Simulation summary

ZrTiO$_4$, thin film exposing the (100) face, about 8 Å thick, with selenium in place of the outermost oxygen
functional: hybrid DFT (HSE06)
electron affinity χ: 4.0 eV

hexagonal GeO$_2$(0001) surface, d$_{slab}$ = 9.4 Å
functional: DFT-PBEsol
ionisation energy: 8.0 eV

TiS(11-20) surface [P-6m2], d$_{slab}$ = 8.0 Å
functional: MACE-MPA-0 (machine-learned potential)
specific surface energy: 1.4 J/m²

Ga$_2$Al$_2$GeO$_8$ [C2/m], neutral oxygen vacancy (V$_{\mathrm{O}}$) (next to 1 Al and 2 Ga), 39-atom cell, chemical potentials of the pure elements
functional: DFT-PBEsol
E$_{form}$: 4.0 eV

GaSb, thin film exposing the (10-10) face, approximately 8 Å thick
functional: DFT-PBE
ionisation energy: 4.5 eV

BiSb3Se3Te3 [Pm]
functional: PBE+D3(BJ)
unit-cell edge length a: 7.224 Å
cell parameter along the b axis: 4.177 Å
c-axis length: 9.997 Å

PdCrO$_2$ [C2/m], neutral oxygen vacancy (V$_{\mathrm{O}}$), supercell of 32 atoms
functional: DFT (r2SCAN)
mean density of states in a window of roughly ±0.4 eV centred on E$_F$: 0.181 states/eV per atom
total spin moment per cell: 0.051 μB
max. atomic spin moment m$_s$: 2.257 μB

wurtzite AlP
functional: PBEsol+D3(BJ)
remark: doubtful: it includes the strain energy of another functional's geometry
enthalpy of formation: -0.5 eV/atom
lab value: AlP (F-43m): formation enthalpy = -166.5 kJ/mol (single crystal, 298 K)

In2Ga2AlP5 [R3m], (11-20) surface, 4.0 Å film
functional: DFT (r2SCAN)
remark: doubtful: it includes the strain energy of another functional's geometry
specific surface energy: 0.6 J/m²

HfZr$_2$Si$_3$N$_8$ [P1]
functional: DFT-PBEsol
cell volume per atom: 12 Å³ per atom

MgZnO$_2$ [P-6m2], chlorine substitutional on oxygen (Cl$_{\mathrm{O}}$) (next to 3 Mg and 2 Zn), substituted fraction x = 1/16
functional: DFT (LDA)
calculated largest energy gap near the Fermi level: 1.267 eV
calculated HOMO-LUMO energy gap ΔE$_{HL}$: 0.000 eV
lab value: Mg0.5Zn0.5O (alloy): band gap = 4.5 eV (film)

SnSiGe$_2$O$_8$ [P-1]
functional: DFT (LDA)
m$_e$*: 0.17 m0